crystal & symmetry & method & remark & energy of mixing from Rb4Br3I and Cs4Br3I in the Cmmm structure [meV/atom] \\
\hline
orthorhombic RbCs3Br3I & Amm2 & WC & doubtful: it includes the strain energy of another functional's geometry & 1.620 \\